DFT results

r2SCAN+rVV10 with HSE06 band edges predicts that 1L-LaOBr/1L-PtSTe has an electron barrier from the lower sheet into the upper of 1.32 eV.
r2SCAN+rVV10 with HSE06 band edges gives 1L-PtSTe/1L-ZrS2 (remark: unreliable, as it has next to no gap) an electron barrier from the lower sheet into the upper of 0.974 eV.
r2SCAN+rVV10 with HSE06 band edges gives PtSeS on InSe an electron barrier from the lower sheet into the upper of -0.498 eV.
r2SCAN+rVV10 with HSE06 band edges predicts that 1L-HfS2/1L-PdS2 has an electron barrier from the lower sheet into the upper of -0.843 eV.